First-principles data

Formula  Symmetry  System  Method  Mean distance to the closest neighbouring atom [angstrom]  Shortest center-to-vertex distance in the Ag coordination polyhedron [angstrom]  Longest Ag–neighbour distance in the first coordination sphere [angstrom]
AgBiCr₂O₈  #82  +1.8% shear strain between [100] and [001]  PBEsol  1.787  2.419  2.499